pristine (100) surface of TiN, inhibitor layer of trimethylamine (bound by NMe3 → C3H8N* + ½ H2), 1.78 nm² periodic slab, molecular surface concentration 0.6 nm⁻² by r2SCAN+rVV10 (remark: its electronic state is in doubt; this layer may not form) => mean surface-adsorbate C-Ti bond length 2.22 Å, mean surface-adsorbate N-Ti bond length 2.34 Å, mean qB of the largest adsorbed fragment of each molecule -0.54 e, supercell dipole moment change from the uninhibited surface, positive when the positive end points to the vacuum 0.05 e Å